Simulation summary

Calculations on Zn_Al (site 1 of 2) in AlRbS₂ (#5) (x_Zn = 12.5%) with r²SCAN yield a net spin magnetic moment per cell of 0.998 Bohr magnetons and a maximum spin magnetic moment on a single atom of 0.115 Bohr magnetons.

With HSE, we obtain for Rh₄Sc₅La (101) (#123) (12.6 Å thick) (remark: doubtful) a N(E) within ~0.2 eV of E_F of 0.439 states/eV per atom.

Calculations on CoNaF₃ (110) (#63) (8.5 Å thick) with GGA-PBEsol (remark: doubtful: the cell isn't fully relaxed) yield a surface energy γ of 0.58 J/m2.

With HISS, we obtain for a (100)-oriented film of Ru₅Nb₃Ti₂ (approx. thickness: 13 Å, orientation: {211} (parent cubic basis)) a workfunction of 4.04 eV.

With r²SCAN, we obtain for KRb2Pb2Cl8 (P-1) an E_form of -1.62 eV/atom.

Calculations on YScGa (P4/nmm) with PET-MAD-S 1.6 (machine-learned potential) yield a Voigt–Reuss–Hill shear modulus of 37.83 GPa, a Hill-averaged Young's modulus of 96.02 GPa, a C11 of 109.4 GPa, a C12 of 49.76 GPa, a C13 of 49.34 GPa and a C33 of 107.6 GPa.

Calculations on Ru_Cu⁰ (site 3 of 3) in Zn₄Cu₃Ru (#123) (32-atom cell, chemical potentials of the pure elements) with MACE-MPA-0 (machine-learned potential) yield a defect formation energy of 0.58 eV.

Calculations on the (001) surface plane of chromous bromide (CrBr₂) (#136) (5.6 Å thick) with r²SCAN yield a surface energy γ of 0.54 J/m2.

Calculations on Mo₂W₃Ta₂ (#12) with HISS yield a N(E) within ~0.4 eV of E_F of 0.417 states/eV per atom.

With HSE, we obtain for InGa3N2As2 (Cm) (remark: doubtful: it includes the strain energy of another functional's geometry) an E_form of 0.07 eV/atom.

Calculations on V_Rb⁰ in TlRbClBr (#123) (32-atom cell, chemical potentials of the pure elements) with PET-OMat-S (machine-learned potential) yield a defect formation energy of 3.43 eV.

With GGA-PBEsol, we obtain for Pb₂₅Na₂Se₂₇ (#107) (mid pair) (remark: doubtful) an E_int of the pair (< 0 for attraction) of 0.498 eV.

With SevenNet-0 (machine-learned potential), we obtain for Ga₃Pd₂RhSc₃ (101̄0) (#189) (12.6 Å thick) a surface energy γ of 1.29 J/m2.

With HSE, we obtain for V_Ga⁰ (site 3 of 5) in Ga₅InN₅Sb (#156) (cell size N_atoms = 36) a N(E) within ~0.4 eV of E_F of 0.233 states/eV per atom.

Calculations on OsScCa₂O₆ (010) (#14) (8.4 Å thick) with r²SCAN (remark: not the ground state) yield a maximum spin magnetic moment on a single atom of 1.588 Bohr magnetons.

With vdW-DF-cx, we obtain for an ultrathin sheet of Te₂As₂S (#166) (2-layer slab) a calculated direct band gap of 0.913 eV.

With HSE, we obtain for Pt_Ti in L12 Rh₃Ti (1 out of 8) (remark: doubtful: it includes the strain energy of another functional's geometry) a substitution energy E_sub of 3.27 eV.

Calculations on KH₂NiPO₅ (100) (#31) (5.5 Å thick) with HSE yield a slab thickness d between the centres of the outermost atoms of 4.719 Å and a shortest interatomic distance of 0.973 Å.

With r²SCAN, we obtain for Al_Mg in Zn₄YMg (#191) (1 out of 6) a substitution energy E_sub of 0.11 eV.

With MACE-MPA-0 (machine-learned potential), we obtain for RuMo₂V₃ (#123) an E_form of -0.22 eV/atom.

With GGA-PBEsol, we obtain for GaNi₂Y (112̄0) (#194) (10.2 Å thick) a N(E) within ~0.2 eV of E_F of 0.654 states/eV per atom.

Calculations on the (110) surface of MgPtPdGe (F-43m) (8.8 Å film) with r²SCAN yield a workfunction of 4.27 eV.

Calculations on Hg₄CdSSe₄ (010) (#44) (8.6 Å thick) with HSE yield a calculated VBM–CBM gap of 1.40 eV.

Calculations on Al_Zn (next to 12 Zn) in Zn₇Ta (#225) (1 out of 28) with MACE-MPA-0 (machine-learned potential) yield a substitution energy E_sub of 0.18 eV.

With GGA-PBEsol, we obtain for Lu₂MgGe₂ (100) (#127) (10.6 Å thick) a surface energy γ of 1.55 J/m2.

Calculations on Pt₂RhSc (#123) with r2SCAN+SOC yield a N(E) within ~0.4 eV of E_F of 0.753 states/eV per atom.

With rVV10, we obtain for Ti₂Hf₂S₅Se₃ (#6) a N(E) within ~0.4 eV of E_F of 0.222 states/eV per atom.

With r²SCAN, we obtain for Ge_Co in B2 FeCo (#221) (1 out of 16) a N(E) within ~0.4 eV of E_F of 0.504 states/eV per atom, a spin polarization ratio near the Fermi energy of -48.10 %, a net spin magnetic moment per cell of 75.13 Bohr magnetons and a maximum spin magnetic moment on a single atom of 3.089 Bohr magnetons.

With GGA-PBEsol, we obtain for a (101̄0)-oriented film of PtCo₄Fe (roughly 10 Å in thickness, outermost Co sites occupied by Mn) a net magnetization of 2.06 Bohr magnetons per atom.

With SOGGA, we obtain for MgCaBa₃ (#63) a N(E) within ~0.4 eV of E_F of 1.433 states/eV per atom.

Calculations on F_P in hexagonal molybdenum monophosphide (x_F = 12.5%) with PBEsol+DMFT yield a max. long-lived d moment (PM state) of 0.108 Bohr magnetons and a maximum instantaneous local moment of a d shell of 1.756 Bohr magnetons.

With optB88-vdW, we obtain for ordered AuBr₀.₅I₀.₅ (#101) (remark: doubtful) an average electron effective mass of 0.47 m0.